ReGe2 in C2/m, (100) surface, 12.0 Å film / LDA / calculated band gap 0.00 eV
CdI2-type magnesium iodide, isolated sheet, 3-layer stack / r2SCAN+D3(BJ) / calculated band gap 4.25 eV
rock-salt tin selenide, (001) slab, 17.8 Å thick film / HSE06 / calculated band gap 0.44 eV [measured: bulk SnSe (orthorhombic distorted rock salt): band gap 0.9 eV (300 K, indirect)]
ordered Hf0.5Zr0.5Sn0.5Ge0.5O4 in Pmmm / HSE06@PBE / calculated band gap 3.12 eV